[DD-PBE0 on HSE06 geometries] β-Si3N4 (P63/m), Pt on Si's site, charge -1, spin 1/2, about C1 symmetry, nucleus: N with 2 Si at 1.71 to 1.72 Å and 1 Pt at 2.04 Å, 2.04 Å from the atom with the most spin: a_iso(¹⁴N) = 7.25 MHz, ¹⁴N dipolar HFCC A_dip (A∥ = A_iso + 2A_dip) = 1.95 MHz, quadrupolar coupling constant CQ for nitrogen-14 = -3.71 MHz, local spin population from Voronoi analysis = 0.032 electrons